Simulation summary

[HSE06] monoclinic BeP2 (beryllium diphosphide) [P2_1/c], ε_biax = -0.5% in the (010) plane: largest Be–ligand distance in the first coordination shell = 2.220 Å, out-of-plane strain ε⊥ for the (010) orientation = 0.221 %
[HSE06] monoclinic Hg2Be3Se3Te2 [Cm], uniaxial [010] strain of -2%: largest Be–ligand distance in the first coordination shell = 2.496 Å, avg. transverse strain εT = 0.498 %
[HSE06] orthorhombic BeCdZnSe3 (beryllium cadmium zinc selenide) [Imm2], uniaxial [010] strain of -1.2%: largest Be–ligand distance in the first coordination shell = 2.294 Å, avg. transverse strain εT = 0.324 %
[HSE06] monoclinic BeZnSe2 (beryllium zinc selenide) [Cm], uniaxial [010] strain of -0.8%: largest Be–ligand distance in the first coordination shell = 2.272 Å, avg. transverse strain εT = 0.192 %